Q: What does r2SCAN+rVV10 give for Y2MgSe4 (space group Fd-3m)?
A: The magnetic moment per atom is 0.00 μB per atom.

Task: estimate the PBE result for tetragonal NaBiF₄ (sodium bismuth fluoride) (space group P4/mmm).
Answer: average volume per atom 14.9 A^3/atom